When an O vacancy with added 2 H near the interface of SiO2 on the polar faces of 4H-SiC (0.9 Å into the amorphous SiO2 from interface 1, the Si face, (0001), of 4H-SiC against SiO2) is calculated with TASK (remark: one site in one model; the passivant doesn't stay bonded at the defect; the same calculation in HSE06 missed its lab check), the Fermi level above the 4H-SiC VBM at which charge states +2 and 0 have equal formation energy is 0.47 eV.